{"formula": "GeHf₂O₆", "sg": "C222", "case": "-1% biaxial strain parallel to (100)", "xc": "PBE", "remark": "doubtful", "direction-averaged hole mass m_h (harmonic mean) [m_e]": 2.764}
{"formula": "NaI", "sg": "Fm-3m", "xc": "PBEsol", "direction-averaged hole mass m_h (harmonic mean) [m_e]": 0.735}